1. hexagonal Al3Cu2Ba [#191], neutral native aluminum interstitial, 36-site supercell, all Δμ = 0 relative to the elemental phases: r2SCAN+rVV10 (remark: doubtful: a label or description may not fit the structure that was computed) defect formation energy 1.72 eV
2. Si4C3Ge [Pmc21], neutral Ge-on-Si antisite (next to 2 C), 32-atom cell, from the pure elements: LDA+SOC (remark: doubtful: it includes the strain energy of another functional's geometry) defect formation energy 0.61 eV